Calculated properties

amorphous In-Ga-Zn-O (In:Ga:Zn = 1:3:2), O atom (bonded to 1 In and 2 Ga; 3.28 Å from the defect) at interstitial H (charge -1; as H on metal; nearest metals Ga at 1.6 Å, Ga at 2.4 Å, Zn at 2.4 Å, Ga at 2.8 Å and Zn at 2.9 Å)
functional: LAK on r²SCAN geometries
remark: such values missed their lab check; a learned potential made the glass; usually not the lowest form at this charge; includes a lasting rearrangement of the glass
quadrupole coupling C_Q of ¹⁷O: -4.76 MHz